First-principles data

Compound  Space group  Method  Result
intermetallic Cu3Au12In  P4/mmm  r²SCAN  G 18.6 GPa; Young's modulus (Y) 53.6 GPa; Poisson's ratio (μ) 0.44; calculated density 16.6 g/cm^3; bulk modulus 147 GPa; A^U 0.36
hexagonal NdO3H3  -  r²SCAN  elastic constant C11 105 GPa; elastic constant C12 43.0 GPa; elastic constant C13 52.7 GPa; elastic constant C33 161 GPa; elastic constant C44 17.8 GPa
Sb2PoSe2  R3m  r²SCAN+rVV10  cell volume per atom 29.4 Å3/atom
intermetallic NbMnPt2  P4/mmm  r²SCAN  absolute value of eQV_zz/h at the manganese nucleus 10.2 MHz; highest ν_NQR(Mn) 3.06 MHz